the reaction MoHCp(CO)3* → MoCp(CO)3* + H* on Mo(110) precovered with 1.7 (Cp) per nm², 1.75 nm² cell by r2SCAN+rVV10//rev-vdW-DF2 (remark: the same calculation in rev-vdW-DF2 missed its lab check on clean surfaces' barriers; the clean surface's value is doubtful) -> change in apparent activation energy relative to the clean surface, both measured from the gas phase -0.22 eV
formation of N(CH3)2* and NH2* from (CH3)2NNH2* on iridium (111) precovered with NH at an areal density of 7.8 × 10¹⁴ cm⁻², periodic surface cell of 1.03 square nanometres by optB88-vdW//rev-vdW-DF2 (remark: the same calculation in rev-vdW-DF2 missed its lab check on clean surfaces' barriers; the layer has a lower arrangement that the search missed; it binds differently on the clean surface) -> change in apparent activation energy relative to the clean surface, both measured from the gas phase 1.59 eV
transfer of one oxygen atom from HCOOH* to the surface, leaving CHOH*, on Ru(0001) initially covered with 1.9 Cp rings/nm², periodic surface cell of 1.59 square nanometres by optB88-vdW//rev-vdW-DF2 (remark: the same calculation in rev-vdW-DF2 missed its lab check on clean surfaces' barriers; the clean surface's cell may differ in width) -> change in apparent activation energy relative to the clean surface, both measured from the gas phase 0.18 eV
the reaction RhCp(CO)2* → Rh(CO)2* + (Cp)* on Rh(111) precovered with 7.6 CO per nm², 1.57 nm² cell by optB88-vdW//rev-vdW-DF2 (remark: the same calculation in rev-vdW-DF2 missed its lab check on clean surfaces' barriers; DFT didn't follow the whole path; the clean surface's value is doubtful; it binds differently on the clean surface) -> change in apparent activation energy relative to the clean surface, both measured from the gas phase 1.44 eV
elementary step *Ti(CH3)Cl3 → *Ti(CH3)Cl2 + *Cl on Si-terminated C54-TiSi2(111) in the presence of 3.7 preadsorbed N(CH3)2 per nm², periodic surface cell of 1.36 square nanometres by r2SCAN+rVV10//rev-vdW-DF2 (remark: the same calculation in rev-vdW-DF2 missed its lab check on clean surfaces' barriers; the barrier may be far too high, as the path may not begin at the reactant's lowest pose; the saddle has no imaginary mode on a rigid slab; the surface itself rearranges; the layer rearranges into a higher form than its reference, and a lower one may exist; it binds differently on the clean surface) -> change in apparent activation energy relative to the clean surface, both measured from the gas phase 1.01 eV